DFT results

With r2SCAN+rVV10, we obtain for H2O adsorbed on a full inhibitor layer of 1-hexyne (bound by BuCCH + OH* → C6H9* + H2O; 5.0 per nm²) on a-HfO$_2$ (6.7 OH/nm²) (1.19 nm² cell) (remark: one patch of a glass that a learned potential made; the reference surface relaxed to a lower form) a Δμ$_z$ of the cell on adsorption, with z along the outward normal and positive meaning positive end outward of 0.04 e Å, a ΔZPE for adsorption of 0.11 eV and an entropy of adsorption in the harmonic approximation at 250 °C and 1 bar of -156 J/(mol K).